ordered In₀.₈Al₀.₂As in #8, uniaxial [010] strain of +3% / PBEsol / lattice constant a 14.03 Å / lattice constant b 4.377 Å / lattice constant c 10.34 Å / density 5.220 g/cm³ / mean distance to the nearest neighbour 2.571 Å / shortest distance from In to its first shell of neighbours 2.628 Å
gold aluminum tin oxide AuAlSn₂O₆ in #25, at a pressure of 5 GPa / PBEsol / lattice constant a 3.394 Å / lattice constant b 9.176 Å / lattice constant c 3.936 Å / density 7.551 g/cm³ / mean distance to the nearest neighbour 1.965 Å / mean distance from the Sn site to its 5 nearest neighbours 2.010 Å
tantalum iridium silicide TaIrSi₂ in #31, -3% equibiaxial strain in (001) / PBE / lattice constant a 4.002 Å / lattice constant b 5.434 Å / lattice constant c 5.194 Å / density 12.62 g/cm³ / mean distance to the nearest neighbour 2.510 Å / shortest distance from Si to its first shell of neighbours 2.462 Å
In₂PI in #156, at a pressure of 1.5 GPa / PBE+D3(BJ) / lattice constant a 4.042 Å / lattice constant c 23.09 Å / density 5.906 g/cm³ / mean distance to the nearest neighbour 2.843 Å / shortest distance from In to its first shell of neighbours 2.467 Å / longest distance from In to its first shell of neighbours 3.163 Å
CdCaS₂O₈ in #38, uniaxial [100] strain of +2.4% / PBEsol / lattice constant a 7.095 Å / lattice constant b 6.899 Å / lattice constant c 6.159 Å / density 3.796 g/cm³ / mean distance to the nearest neighbour 1.635 Å / shortest distance from O to its first shell of neighbours 1.483 Å
barium strontium chromium oxide Ba₂Sr₃Cr₅O₁₅ in #99 / PBE+U / lattice constant a 3.902 Å / lattice constant c 19.88 Å
WMo3N2 in Cm, -3% biaxial strain in the (001) plane / r²SCAN / lattice constant a 8.865 Å / lattice constant b 4.117 Å / lattice constant c 8.589 Å / density 11.67 g/cm³ / mean distance to the nearest neighbour 2.092 Å / shortest distance from Mo to its first shell of neighbours 2.074 Å
LiScCoH5 in P4/nmm, +1.5% biaxial strain in the (001) plane / PBE / lattice constant a 4.579 Å / lattice constant c 6.539 Å / density 2.807 g/cm³ / mean distance to the nearest neighbour 1.730 Å / shortest distance from Co to its first shell of neighbours 1.555 Å / longest distance from Co to its first shell of neighbours 1.578 Å